O vacancy with added S near the amorphous SiO2/amorphous InGaZnO4 interface, 1.2 Å into the a-InGaZnO4 from interface 2 by DFT (r2SCAN) (remark: one site in one model; includes a wider rearrangement of the stack; a lower structure may be missing; not checked against measurements) -> Eb(S) at EF = EV of a-InGaZnO4 (vs. free S atom, Eb > 0 means bound) 2.39 eV, detachment energy of sulfur as a free atom when the Fermi level lies at midgap of amorphous InGaZnO4 3.90 eV
O vacancy with added S near the amorphous Al2O3/amorphous InGaZnO4 interface, 0.4 Å into the a-Al2O3 from interface 2 by HISS (remark: one site in one model; includes a wider rearrangement of the stack; an unsure charge correction; a lower structure may be missing; not checked against measurements) -> Eb(S) at constant q = +2 (vs. free S atom, Eb > 0 means bound) 2.78 eV, sulfur binding energy (positive when bound, relative to the free atom) for EF at the bottom of the conduction band of amorphous InGaZnO4 3.54 eV